First-principles data

FeYSi (P4/nmm) by r²SCAN → G 59 GPa, Young's modulus E 146 GPa
HfY5N6 (C2/m) by r²SCAN → formation energy per atom -1.98 eV atom⁻¹
Ta7BiSr12O32 (P1) by r²SCAN, from the elastic constants → polycrystalline longitudinal sound velocity 4.78 km s⁻¹, polycrystalline shear wave velocity vs 2.47 km s⁻¹, elastic Debye temperature 328 K
AgRhZrSc (P4/nmm), interstitial He atom (He_i) by r²SCAN (remark: in a cell of 16 atoms) → E_bind (single He interstitial) -1.89 eV, partial atomic volume of a single added He atom 13.8 Å³
Ta3C2N (Immm), interstitial H by r²SCAN → E_bind (single H interstitial) -2.13 eV, partial atomic volume of a single added H atom 3.2 Å³, net cell magnetic moment change ΔM for one added H atom 0.00 Bohr magnetons
famatinite-type Ga3InP4 (I-42m) by HSE06+D3 → calculated minimum direct band gap 2.25 eV, calculated band gap in the presence of spin-orbit coupling 2.21 eV, D_calc 4.46 g/cm3, energy above the convex hull of competing phases 14 meV per atom
MoCuO4-III by r²SCAN+U+rVV10 → bulk modulus B 124 GPa [experiment: bulk modulus 68 GPa (γ, third-order Birch-Murnaghan fit, B' = 3.1, high-pressure powder XRD)]
Na2TiAs2 (Ibam) by r²SCAN+rVV10 → G 11 GPa, Young's modulus E 29 GPa
W2RbO6 (Fd-3m) by r²SCAN → formation energy per atom -2.31 eV atom⁻¹
AuCuO2 (R-3m) by r²SCAN → bulk modulus B 171 GPa
W24N47Cl(021) surface (C2) by r²SCAN → E_surf 1.38 J m⁻²
NiMg2O3 (C2/m) by r²SCAN+U → net magnetization 0.00 μB per atom
Ru2Ti6C5 (R-3m), slab: large by r²SCAN → F adsorption energy (r2SCAN) -2.04 eV
BiPbPt (F-43m) by r²SCAN+rVV10 → formation energy per atom -0.17 eV atom⁻¹
BeS (R3m) by a learned potential, on a structure that the potential relaxed and DFT didn't → V_MLIP (MLIP-relaxed geometry, not DFT-relaxed) 14.82 Å^3/atom, MLIP formation energy (MLIP-relaxed structure, no DFT relaxation) -1.246 eV atom⁻¹, ΔE_MLIP vs. competing phases (MLIP-relaxed, not DFT-relaxed) 71 meV per atom [experiment: BeS (sphalerite, F-43m): formation enthalpy -56.1 kcal/mol (powder)]
Re2BC (P-3m1) by r²SCAN → G 283 GPa, Young's modulus E 687 GPa
YO(OH) (P21/m) by r²SCAN → calculated bandgap energy 4.78 eV
In2SeS2 (R3m) by HSE06 → calculated minimum direct band gap 1.28 eV, calculated band gap in the presence of spin-orbit coupling 1.12 eV
K2MgSi (P63/mmc) by r²SCAN → net magnetization 0.00 μB per atom
Ba3Si4S (I4/mcm) by r²SCAN → formation energy per atom -0.98 eV atom⁻¹
Ir5Sn7 (I4mm) by r²SCAN → V/N 19.9 Å^3/atom
SrSO4 (I41/a), (123) surface by r²SCAN (remark: perhaps lowered by a distortion) → E_surf 0.61 J m⁻²
NdCo3Si2 (P6/mmm) by r²SCAN (remark: 4f moments left out) → net magnetization 0.00 μB per atom
La2Sr2O5 (R-3m) by r²SCAN → ion-clamped dielectric constant 3.97, lowest optical phonon frequency ω_opt(Γ) 68 1/cm, highest zone-centre phonon wavenumber with the longitudinal-optical (LO) correction 544 1/cm